Simulation summary

- Ni, (0001) film, about 10 Å thick, with Cu for the outermost Ni: vdW-DF2 magnetic moment per atom 0.3 Bohr magnetons per atom
- barium tin zirconium oxide (BaSnZr$_{2}$O$_{6}$) (space group Pmm2): DFT-HSE06 computed E$_{g}$ 3.9 eV
- WC-type VN(11-20) surface (space group P-6m2), 6.9 Å film: DFT-PBE E$_{vac}$ − E$_{F}$ 4.1 eV [experiment: VN (Fm-3m): work function = 2.75 eV (thermionic emission)]
- magnesium iridium silicide (MgIr$_{2}$Si) (space group Fm-3m), neutral Si-on-Ir antisite, 32-atom cell, from the pure elements: PET-OMAD-S (machine-learned potential) ΔE$_{f}$ 2.2 eV